Simulation summary

Ta3Au (Cmmm, No. 65) / LDA / density of states within about 0.2 eV of the Fermi level 0.768 states/eV per atom / mean Fermi velocity 4.157 10⁵ m/s
ScAu4 (I4/m, No. 87) / LDA / density of states within about 0.2 eV of the Fermi level 0.293 states/eV per atom
CaAuAs (P-62m, No. 189) / HSE06 / density of states within about 0.2 eV of the Fermi level 0.025 states/eV per atom
SrPtAgGe2 (I-4m2, No. 119) / HSE06 / density of states within about 0.2 eV of the Fermi level 0.383 states/eV per atom / shear modulus (Hill average) 36.23 GPa / Young's modulus (Hill average) 95.01 GPa / elastic constant C11 143.9 GPa / elastic constant C12 38.65 GPa / elastic constant C13 65.30 GPa
Cr2Ni (Fd-3m, No. 227), on the lattice of Cr2Ir / LDA (VWN) / density of states within about 0.2 eV of the Fermi level 1.064 states/eV per atom / largest spin moment on one atom 0.000 μB
Cd3S2Se (Immm, No. 71), at 1 GPa / PBEsol / density of states within about 0.2 eV of the Fermi level 0.171 states/eV per atom
ZrAuCd2 (P4/mmm), on the lattice of ZrAuIn2 / r²SCAN / density of states within about 0.2 eV of the Fermi level 0.914 states/eV per atom / mean Fermi velocity 4.223 10⁵ m/s
Ti2W3CN4 (P3m1) / HSE06 / density of states within about 0.2 eV of the Fermi level 0.312 states/eV per atom